Compound  System  Method  Remark  Result
gaseous MoCpCl(CO)3  name: tricarbonylchloro(cyclopentadienyl)molybdenum  r2SCAN-D4//ωB97X-D3(BJ)  not checked against measurements  vertical ionisation energy (VIE) 7.92 eV; adiabatic ionization potential 7.56 eV; electron affinity at the fixed neutral geometry 0.89 eV; AEA 1.83 eV; vertical detachment energy (VDE) of the anion 2.33 eV
gaseous AlMe2Cl  name: chlorodimethylaluminium (DMAC)  B2GP-PLYP-D3(BJ)//ωB97X-D3(BJ)  -  vertical ionisation energy (VIE) 10.14 eV; adiabatic ionization potential 9.45 eV
gaseous V(NEtMe)3  name: tris(ethylmethylamido)vanadium  r2SCAN-D4//ωB97X-D3(BJ)  not checked against measurements  vertical ionisation energy (VIE) 6.08 eV; adiabatic ionization potential with rearrangement of the cation 5.38 eV; AEA 0.47 eV; vertical detachment energy (VDE) of the anion 1.05 eV
gaseous MoI2  name: molybdenum diiodide  ωB97M-V//ωB97X-D3(BJ)  not checked against measurements  vertical ionisation energy (VIE) 8.36 eV; adiabatic ionization potential 8.31 eV; AEA 2.91 eV
gaseous MnOBr  name: bromooxomanganese  ωB97M-V//ωB97X-D3(BJ)  not checked against measurements; spin-contaminated  vertical ionisation energy (VIE) 10.36 eV; adiabatic ionization potential with rearrangement of the cation 9.49 eV; electron affinity at the fixed neutral geometry 2.53 eV; AEA 2.68 eV; vertical detachment energy (VDE) of the anion 2.85 eV
gaseous CuCl(PF3)  name: chloro(trifluorophosphine)copper  r2SCAN-D4//ωB97X-D3(BJ)  not checked against measurements  vertical ionisation energy (VIE) 9.93 eV; electron affinity at the fixed neutral geometry 0.31 eV; AEA 1.07 eV; vertical detachment energy (VDE) of the anion 3.60 eV
gaseous CH2tBu  name: neopentyl radical  B2GP-PLYP-D3(BJ)//ωB97X-D3(BJ)  not checked against measurements  vertical ionisation energy (VIE) 8.14 eV; adiabatic ionization potential with rearrangement of the cation 6.46 eV; vertical detachment energy (VDE) of the anion 0.46 eV
gaseous Se(OMe)2  name: dimethoxoselenium  PBE0-D3(BJ)//ωB97X-D3(BJ)  not checked against measurements  vertical ionisation energy (VIE) 8.58 eV; adiabatic ionization potential 8.13 eV; AEA 0.87 eV; vertical detachment energy (VDE) of the anion 2.61 eV
gaseous NbF5(AsH3)  name: (arsine)pentafluoroniobium  PBE0-D3(BJ)//ωB97X-D3(BJ)  not checked against measurements  vertical ionisation energy (VIE) 11.43 eV; IE_ad (cation made up of loosely associated fragments) 9.51 eV; electron affinity at the fixed neutral geometry 0.83 eV; AEA 1.63 eV; vertical detachment energy (VDE) of the anion 2.30 eV
gaseous InBr3(PMe3)  name: tribromo(trimethylphosphine)indium  PBE0-D3(BJ)//ωB97X-D3(BJ)  not checked against measurements  vertical ionisation energy (VIE) 9.08 eV; IE_ad (cation made up of loosely associated fragments) 8.61 eV; AEA 1.49 eV; vertical detachment energy (VDE) of the anion 2.61 eV
gaseous Ga(OiPr)  name: isopropoxogallium  B2GP-PLYP-D3(BJ)//ωB97X-D3(BJ)  not checked against measurements  vertical ionisation energy (VIE) 9.14 eV; adiabatic ionization potential 8.87 eV
gaseous WClBr  name: bromochlorotungsten  PBE0-D3(BJ)//ωB97X-D3(BJ)  not checked against measurements; a ground state's spin is unsure  vertical ionisation energy (VIE) 8.18 eV; adiabatic ionization potential 7.94 eV; electron affinity at the fixed neutral geometry 1.62 eV
gaseous LaFCl2  name: dichlorofluorolanthanum  B2GP-PLYP-D3(BJ)//ωB97X-D3(BJ)  -  vertical ionisation energy (VIE) 11.03 eV
gaseous C2H5F  name: fluoroethane  B2GP-PLYP-D3(BJ)//ωB97X-D3(BJ)  -  vertical ionisation energy (VIE) 12.47 eV; adiabatic ionization potential 11.36 eV
gaseous MoCp2F2  name: bis(cyclopentadienyl)difluoromolybdenum  PBE0-D3(BJ)//ωB97X-D3(BJ)  not checked against measurements  vertical ionisation energy (VIE) 6.58 eV; adiabatic ionization potential 6.25 eV; adiabatic electron affinity (AEA) for forming the rearranged anion 1.14 eV; vertical detachment energy of the rearranged anion 2.55 eV
gaseous ZrCl2(OH)  name: dichloro(hydroxo)zirconium  r2SCAN-D4//ωB97X-D3(BJ)  not checked against measurements  vertical ionisation energy (VIE) 7.56 eV; adiabatic ionization potential 7.32 eV; electron affinity at the fixed neutral geometry 0.67 eV; AEA 0.82 eV; vertical detachment energy (VDE) of the anion 1.04 eV
gaseous V(OH)2  name: dihydroxovanadium  ωB97M-V//ωB97X-D3(BJ)  not checked against measurements  vertical ionisation energy (VIE) 7.76 eV; adiabatic ionization potential 7.57 eV
gaseous InMe(OiPr)  name: isopropoxo(methyl)indium  B2GP-PLYP-D3(BJ)//ωB97X-D3(BJ)  not checked against measurements  vertical ionisation energy (VIE) 7.22 eV; adiabatic ionization potential 6.32 eV; electron affinity at the fixed neutral geometry 1.29 eV; AEA 1.75 eV; vertical detachment energy (VDE) of the anion 2.08 eV
gaseous W(CO)5(OH2)  name: aquapentacarbonyltungsten  ωB97M-V//ωB97X-D3(BJ)  not checked against measurements; far from the other functionals  vertical ionisation energy (VIE) 7.49 eV; adiabatic ionization potential 7.18 eV
gaseous Zr(vinyl)(OMe)3  name: trimethoxo(vinyl)zirconium  PBE0-D3(BJ)//ωB97X-D3(BJ)  not checked against measurements  vertical ionisation energy (VIE) 8.76 eV; adiabatic ionization potential 7.89 eV
gaseous SiMe3(NMe2)  name: (dimethylamino)trimethylsilane (DMATMS)  ωB97M-V//ωB97X-D3(BJ)  not checked against measurements  vertical ionisation energy (VIE) 8.06 eV; adiabatic ionization potential 7.52 eV
gaseous IrCl3(NH2)  name: amidotrichloroiridium  ωB97M-V//ωB97X-D3(BJ)  not checked against measurements  vertical ionisation energy (VIE) 9.86 eV; adiabatic ionization potential 9.06 eV; electron affinity at the fixed neutral geometry 3.51 eV
gaseous SnEt3  name: triethyltin  CCSD(T)//ωB97X-D3(BJ)  not checked against measurements  vertical ionisation energy (VIE) 6.97 eV; adiabatic ionization potential 6.16 eV; electron affinity at the fixed neutral geometry 1.06 eV; AEA 1.68 eV; vertical detachment energy (VDE) of the anion 2.03 eV
gaseous SiF2(SMe)  name: difluoro(methanethiolato)silicon  ωB97M-V//ωB97X-D3(BJ)  not checked against measurements  vertical ionisation energy (VIE) 8.67 eV; adiabatic ionization potential 7.43 eV; electron affinity at the fixed neutral geometry 1.46 eV; AEA 2.34 eV; vertical detachment energy (VDE) of the anion 2.98 eV